[HSE06] bixbyite In2O3, titanium atom occupying an indium lattice site adjacent to an indium vacancy defect, on the In site with 6 O neighbours at a mean 2.18 Å and the In site with 6 O neighbours at a mean 2.19 Å, net spin 1 μB at charge +1 and 0 μB at charge 0 (remark: one charge is never the lowest (negative U)): mass-weighted lattice relaxation ΔQ between the +1 and 0 charge states = 3.47 amu^½ Å, maximum atomic displacement between charge states +1 and 0 = 0.14 Å
[HSE06] rutile TiO2 (space group P42/mnm, tetragonal), mercury atom occupying a titanium lattice site, net spin 0 μB at charge +2 and 1 μB at charge +1 (remark: one charge is never the lowest (negative U); depends on the cell's size): mass-weighted lattice relaxation ΔQ between the +2 and +1 charge states = 2.02 amu^½ Å, maximum atomic displacement between charge states +2 and +1 = 0.13 Å
[DD-r2SCAN] m-HfO2, oxygen vacancy defect adjacent to an interstitial hydrogen atom, on the O site with 3 Hf neighbours at a mean 2.08 Å, net spin 1 μB at charge 0 and 0 μB at charge -1, in a metastable form at charge -1 (remark: one charge is never the lowest (negative U)): mass-weighted lattice relaxation ΔQ between the 0 and -1 charge states = 4.91 amu^½ Å, maximum atomic displacement between charge states 0 and -1 = 1.56 Å
[HSE06] interstitial H near the interface between nitrided SiO2 and the polar faces of 4H-SiC, 0.2 Å into the amorphous SiO2 from interface 2, the C face, (000-1), of 4H-SiC against nitrided SiO2, bonded to 1 N at charge +1, bonded to 1 C at charge -1 (remark: one site in one model; a metastable level; includes a wider rearrangement of the stack; its rebonding leaves an atom further out short of a bond; this method missed its lab check; includes rebonding): 1D configuration coordinate offset ΔQ, charge states +1/0 = 11.7 amu^½ Å
[HSE06] single oxygen vacancy near the interface between (100)-oriented orthorhombic Hf0.5Zr0.5O2 and the amorphous Al2O3 beneath it, 4.6 Å into the orthorhombic Hf0.5Zr0.5O2 from interface 2, at a site bonded to 1 Hf + 2 Zr (remark: one site in one model; this method missed its lab check; includes rebonding): 1D configuration coordinate offset ΔQ, charge states 0/-2 = 7.1 amu^½ Å
[HISS] 4H-SiC (space group P63mc), Al on Si's site next to a vacancy of C, on the hexagonal site of C and the quasi-cubic site of Si, net spin 1 μB at charge 0 and 0 μB at charge -1 (remark: the spin is unsure): mass-weighted lattice relaxation ΔQ between the 0 and -1 charge states = 1.79 amu^½ Å, maximum atomic displacement between charge states 0 and -1 = 0.17 Å
[HISS] α-GaN, manganese atom occupying a gallium lattice site adjacent to a nitrogen vacancy defect, net spin 4 μB at charge +1 and 5 μB at charge 0, in a metastable form at charge +1: mass-weighted lattice relaxation ΔQ between the +1 and 0 charge states = 2.16 amu^½ Å, maximum atomic displacement between charge states +1 and 0 = 0.21 Å
[DD-r2SCAN] diamond (C), iridium at a substitutional site, net spin 1 μB at charge 0 and 0 μB at charge -1: mass-weighted lattice relaxation ΔQ between the 0 and -1 charge states = 1.72 amu^½ Å, maximum atomic displacement between charge states 0 and -1 = 0.11 Å